First-principles data

With r²SCAN+D3(BJ)-ATM, we obtain for rhombohedral Ga₇NAs₆ in R3 a formation energy from the elements of -0.40 eV/atom.
With r²SCAN, we obtain for BeCd2ZnSe4 in R3m a formation energy from the elements of -0.74 eV/atom.
Calculations on triclinic InAuNb₃Hf in P1 with PET-MAD-S 1.6 (machine-learned potential) yield a formation energy from the elements of -0.15 eV/atom.
Calculations on W2MoSi in P42/mmc with BEEF-vdW (remark: doubtful: it includes the strain energy of another functional's geometry) yield a formation energy from the elements of -0.12 eV/atom.
Calculations on V5S4 in I4/m with HSE yield a formation energy from the elements of -1.08 eV/atom.
With MACE-MPA-0 (machine-learned potential), we obtain for ScGa4N5 in I-4m2 a formation energy from the elements of -0.70 eV/atom.
Calculations on monoclinic ordered BeSiP₁.₅As₀.₅ in C2 with PET-OMAD-S (machine-learned potential) yield a formation energy from the elements of -0.34 eV/atom.
Calculations on InGa3Sb4 in I-42m with mBEEF yield a formation energy from the elements of -0.19 eV/atom.